Zr5Si3Bi (P6_3/mcm); r²SCAN; Zr–Si nearest-neighbor distance 2.68 Å; Zr–Bi nearest-neighbor distance 2.88 Å; nearest-neighbour Zr–Zr distance 2.92 Å
SiSCl (P-1); r2SCAN+rVV10; Si–Cl nearest-neighbor distance 2.04 Å; Si–S nearest-neighbor distance 2.14 Å
CuC3H6S3I (P-1); r2SCAN+rVV10; C–H nearest-neighbor distance 1.09 Å; C–S nearest-neighbor distance 1.67 Å; Cu–S nearest-neighbor distance 2.21 Å; Cu–I nearest-neighbor distance 2.61 Å
MnSbO4 (Pnc2); r2SCAN+U; Sb–O nearest-neighbor distance 1.94 Å; Mn–O nearest-neighbor distance 1.99 Å
AgSeO3 (P2_1/m); r2SCAN+rVV10; Se–O nearest-neighbor distance 1.69 Å; Ag–O nearest-neighbor distance 2.30 Å
Rh5ZnGa6 (Immm); r²SCAN; Rh–Ga nearest-neighbor distance 2.54 Å; Rh–Zn nearest-neighbor distance 2.59 Å
C9H10Br3NO (P-1); r2SCAN+rVV10; H–O nearest-neighbor distance 1.00 Å; C–H nearest-neighbor distance 1.08 Å; nearest-neighbour C–C distance 1.33 Å; C–O nearest-neighbor distance 1.38 Å; C–N nearest-neighbor distance 1.49 Å; C–Br nearest-neighbor distance 1.88 Å
C7H5O2Cl (P2_1); r2SCAN+rVV10; H–O nearest-neighbor distance 0.99 Å; C–H nearest-neighbor distance 1.08 Å; C–O nearest-neighbor distance 1.23 Å; nearest-neighbour C–C distance 1.38 Å; C–Cl nearest-neighbor distance 1.74 Å
Sr2SnVO6 (P21/c); r2SCAN+U; V–O nearest-neighbor distance 1.88 Å; Sn–O nearest-neighbor distance 2.02 Å; Sr–O nearest-neighbor distance 2.53 Å
EuYbH2Br2 (P4mm); r²SCAN; Yb–H nearest-neighbor distance 2.33 Å; Eu–H nearest-neighbor distance 2.41 Å; Yb–Br nearest-neighbor distance 3.06 Å; Eu–Br nearest-neighbor distance 3.09 Å
Gd2AsBr2 (P-3m1); r2SCAN+rVV10; Gd–As nearest-neighbor distance 2.85 Å; Gd–Br nearest-neighbor distance 2.96 Å
LaAl2AmO6 (Imm2); r²SCAN; Al–O nearest-neighbor distance 1.89 Å; Am–O nearest-neighbor distance 2.42 Å; La–O nearest-neighbor distance 2.44 Å